Crystal & Space group & System & expt. & Theory & Remark & Result \\
\hline
tetragonal Ba$_{2}$TiSnO$_{6}$ & P4mm & fluorine at the oxygen position (F$_{O}$) (next to 2 Sn), x_F = 16.7% & - & PBEsol & - & unit-cell edge length a 5.742 Å; c lattice constant 4.477 Å; average nearest-neighbor distance at the 2-coordinate dopant site 2.238 Å; change in cell volume per atom 9.711 % \\
orthorhombic TiIrSi$_{2}$(010) surface & Pmc2$_{1}$ & 9.3 Å thick film & - & PBEsol & - & γ$_{surf}$ 1.84 J/m² \\
monoclinic ordered Hf$_{0.75}$Ti$_{0.25}$Se$_{2}$ & C2/m & two-dimensional (2D) nanosheet, layer count 1 & - & PBE+D3(BJ) & - & ionization potential 5.29 eV \\
rhombohedral CdHgSSe(11$\bar{2}$0) surface & R3m & 4.3 Å thick film & - & SevenNet-0 (machine-learned potential) & - & γ$_{surf}$ 0.15 J/m² \\
orthorhombic MoPt$_{2}$Si$_{3}$ & Pmc2$_{1}$ & aluminum at the silicon position (Al$_{Si}$) (next to 1 Mo, 5 Pt and 2 Si), site fraction 1/12 & - & r²SCAN+SOC & doubtful: it includes the strain energy of another functional's geometry & energy of substitution -0.43 eV \\
monoclinic WMoS$_{3}$Se & Cm & two-dimensional (2D) nanosheet, number of layers: 2 & - & GLLB-SC & - & reciprocal of the direction-averaged inverse hole effective mass 1.177 m₀ \\
rhombohedral InGaAsSb & R3m & phosphorus at the arsenic position (P$_{As}$), 1 in every 7, with +1.5% equibiaxial strain parallel to (0001) in the ordered crystal's frame & - & LDA & - & unit-cell edge length a 4.332 Å; c lattice constant 20.89 Å; average nearest-neighbor distance at the 4-coordinate dopant site 2.516 Å; change in cell volume per atom -0.345 % \\
zinc-blende GaBi & F-43m & (110) surface, 6.7 Å film & - & PET-OMat-S (machine-learned potential) & - & γ$_{surf}$ 0.32 J/m² \\
orthorhombic NaBF$_{4}$(001) surface & - & 6.9 Å thick film & - & r2SCAN & - & conduction band minimum below the vacuum level 0.92 eV \\
monoclinic Ag$_{3}$In & C2/m & lead at the indium position (Pb$_{In}$), x_Pb = 25% & - & PBE+D3 & - & DOS within ~0.4 eV of E$_{F}$ 0.289 states/eV per atom \\
rhombohedral ordered Sc$_{0.5}$In$_{0.5}$N(10$\bar{1}$0) surface & R$\bar{3}$m & 5.6 Å thick film & - & PBEsol & - & WF 4.62 eV \\
monoclinic ordered Mg$_{0.375}$Zn$_{0.625}$O & Pm & neutral magnesium vacancy (V$_{Mg}$) (site 3 of 3), relative to the pure elements, supercell of 32 atoms & - & PBE & - & E$_{form}$ 7.93 eV \\
hexagonal BiTeI & P6$_{3}$mc & selenium at the iodine position (Se$_{I}$), site fraction 1/8 & undoped BiTeI (P3m1): band gap 0.38 eV & HSE06 & - & calculated widest gap in the density of states around E$_{F}$ 1.326 eV; calculated energy separation between the highest filled and lowest empty states 0.000 eV; net spin magnetisation per cell 1 μB; max. atomic spin moment m$_{s}$ 0.238 μB \\
orthorhombic TiC$_{2}$O$_{6}$ & C222 & - & - & GW (G0W0 from PBE) & - & calculated band gap E$_{g}$ 4.90 eV \\
Ca3S2Se & P-6m2 & (11-20) surface, 6.0 Å film & - & r²SCAN+rVV10 & - & conduction band minimum below the vacuum level 2.41 eV \\
rhombohedral TaSTe & R3m & - & - & PBE+D3(BJ) & - & DOS within ~0.2 eV of E$_{F}$ 0.718 states/eV per atom; avg. Fermi velocity v$_{F}$ 3.979 10⁵ m/s \\
Li4AgCl5 & I4/mmm & - & - & HSE06 & - & calculated band gap E$_{g}$ 3.32 eV \\
alpha-Ga2O3 & R-3c & - & a = 4.979, c = 13.429 Å (α (corundum type), 297 K, X-ray diffraction) & LDA & - & unit-cell edge length a 4.961 Å; c lattice constant 13.33 Å \\
tetragonal TiAuAg$_{2}$(110) surface & P4/mmm & 9.5 Å thick film & - & PBE & doubtful: it includes the strain energy of another functional's geometry & γ$_{surf}$ 1.01 J/m² \\
Li4NH & C2/c & O substituting for N, 1 in 4 & - & PBEsol & doubtful: it relaxed to a cell whose proportions differ from the given one's by over 8% & net spin magnetisation per cell 0.792 μB; max. atomic spin moment m$_{s}$ 0.011 μB \\
GaTe & - & neutral tellurium vacancy (V$_{Te}$) in a sheet, supercell size: 36 atoms, chemical potential limit: Ga-rich & - & PBEsol & - & E$_{form}$ 1.82 eV \\
orthorhombic FeSb$_{2}$(010) surface & Pnnm & 16.3 Å thick film & - & PBE & - & DOS within ~0.2 eV of E$_{F}$ 0.843 states/eV per atom; spin polarization P close to the Fermi level -33.89 %; max. atomic spin moment m$_{s}$ 2.008 μB \\
K2NiF4-type Ba$_{2}$SnO$_{4}$(001) surface & - & 19.8 Å thick film & - & RPBE & doubtful: it includes the strain energy of another functional's geometry & γ$_{surf}$ 0.39 J/m² \\
orthorhombic FePtNi$_{2}$(110) surface & Pmmm & 4.2 Å thick film & - & LDA & - & magnetization M 1.14 Bohr magnetons per atom \\